anatase TiO2, hydrogen-magnesium pair (H(i)–Mg(Ti)), charge 0, spin 1/2, about Cs symmetry, nucleus: Ti with 6 O at 1.84 to 2.06 Å, 2.06 Å from the atom with the most spin, the higher in isotropic coupling's size of 2 such | HSE (remark: this charge is never the stable one) | A_iso(⁴⁷Ti): 3.38 MHz | dipolar hyperfine constant T for ⁴⁷Ti (A∥ = a_iso + 2T): -0.19 MHz | quadrupole coupling constant eQV_zz/h for titanium-47: 16.0 MHz | η_EFG: 0.54 | ∫(ρ↑ − ρ↓) dV over the atom's Voronoi cell: -0.023 electrons | l = 0 projected spin population in the atom's PAW sphere: -0.001 electrons